Computed values

When scandium iodide (ScI3) in R-3 ((0001) biaxial strain, ε = -1.5%) is calculated with r2SCAN, the calculated minimum direct band gap is 2.526 eV. When Rb3CuI2 in Immm (+1% biaxial strain in the (001) plane) is calculated with HSE06, the calculated minimum direct band gap is 2.736 eV, the elastic strain energy is 0.485 meV atom⁻¹ and the mean biaxial stress (tension positive) is 0.151 GPa. We ran HSE06 on ordered Cs0.5K0.5H in R3m (keeping the CsRbH2 lattice) and found that its calculated minimum direct band gap is 3.669 eV. When Cd3ZnS4 in P-43m (at 6 GPa) is calculated with HSE06, the calculated minimum direct band gap is 2.395 eV. When ordered Zn0.5Hg0.5SnP1.5Sb0.5 in P1 is calculated with PBE0, the calculated minimum direct band gap is 1.225 eV. We ran DSH on NaGaSe2 in P-3m1 (on the lattice of NaAlSe2) and found that its calculated minimum direct band gap is 2.460 eV. We ran WC on PtScLiSi in F-43m (+2% biaxial strain in (001), no Poisson relaxation) and found that its calculated minimum direct band gap is 1.532 eV. When Al2CuAgO4 in P-6m2 is calculated with M06-SX, the calculated minimum direct band gap is 3.879 eV. As measured, LiGaS2 (Pna21) has a band gap of 4.15 eV. When lithium thiogallate (LiGaS2) in I-42d is calculated with QSGW, the calculated minimum direct band gap is 5.372 eV. When aluminum monoxycarbide (Al2CO) in R-3m (+3% biaxial strain in (11-20), no Poisson relaxation) is calculated with HSE06, the calculated minimum direct band gap is 1.382 eV, the elastic strain energy is 25.54 meV atom⁻¹ and the mean biaxial stress (tension positive) is 12.79 GPa. When 2H-barium nickelate in P63/mmc (-1% [0001] uniaxial strain) is calculated with HISS+SOC, the calculated minimum direct band gap is 4.024 eV, the elastic strain energy is 1.246 meV atom⁻¹ and the tension-positive uniaxial stress is -3.100 GPa. Measurements on AlP (F-43m) find a smallest direct gap of 3.58 eV (zincblende, 300 K). We ran LC-ωPBE on cubic aluminum phosphide and found that its calculated minimum direct band gap is 9.056 eV.